With r2SCAN+rVV10, with independent particles, we obtain for HgTiS2 [R-3m] (gap: HSE06, wavelength: 288, period: 100, width: 30, height: 150) a film n at 288 nm of 2.55 and an extinction coefficient κ of the film at a wavelength of 288 nm of 1.67.